Simulation summary

Crystal & Space group & System & Theory & Remark & Result \\
\hline
tetragonal Ba$_{2}$CuO$_{6}$W & I4/mmm & neutral O vacancy (6-fold site), 30-site supercell & HSE06 & - & calculated electronic gap between occupied and empty levels 0.000 eV; total spin moment m$_{s}$ of the cell 1 μB; maximum site-projected spin moment 0.379 μB \\
orthorhombic CuO$_{3}$Y & Pnma & substitutional Ca impurity at the Y site, 1/8 substitution & HSE06 & doubtful: a missing or small moment may come from starting with too little spin, or none & calculated electronic gap between occupied and empty levels 0.000 eV \\